We ran LAK on r2SCAN geometries on the 12 In atoms in amorphous mixed oxide of indium, gallium and zinc in the atomic proportions 1:1:4 (quenched sample no. 6, free of defects) (remark: such values missed their lab check, which had only other elements; a learned potential made the glass) and found that its average magnitude of the ¹¹⁵In quadrupole coupling constant C_Q over all In atoms is 233 MHz, its mean absolute ¹¹⁵In quadrupolar coupling constant C_Q over the 7 sites coordinated by 5 O atoms is 223 MHz and its mean absolute ¹¹⁵In quadrupolar coupling constant C_Q over the 4 sites coordinated by 6 O atoms is 240 MHz. We ran LAK on r2SCAN geometries on the 36 In atoms in a-InGaO (In:Ga = 1:1) (quenched sample no. 6, free of defects) (remark: such values missed their lab check, which had only other elements; a learned potential made the glass) and found that its average magnitude of the ¹¹⁵In quadrupole coupling constant C_Q over all In atoms is 216 MHz, its mean absolute ¹¹⁵In quadrupolar coupling constant C_Q over the 19 sites coordinated by 5 O atoms is 223 MHz and its mean absolute ¹¹⁵In quadrupolar coupling constant C_Q over the 15 sites coordinated by 6 O atoms is 200 MHz.